Simulation summary

CdCl2-type CdBr2 was studied in LDA, where its V/N equals 26.0 Å3/atom.

Within r2SCAN+rVV10, MgSnS2 (P4/nmm) (at 2 GPa) is found to have a V/N of 23.7 Å3/atom.

Within PET-MAD-S 1.6 (machine-learned potential), TlNaSn2I6 (P4/mmm) is found to have a V/N of 46.8 Å3/atom.

Zr2Ti2Si3Ge (Pm) (-1.2% isotropic strain within the (100) plane) was studied in PET-OMat-S (machine-learned potential), where its V/N equals 16.5 Å3/atom.